First-principles data

DFT-r2SCAN predicts that C_Y in orthorhombic yttrium trifluoride (remark: the spin is unsure) has a μ_C in the PAW sphere at defect charge state q = -2 of 0.43 μ_B, a μ_C in the PAW sphere at defect charge state q = -3 of 0.78 μ_B and a μ_C in the PAW sphere at defect charge state q = -4 of 0.38 μ_B.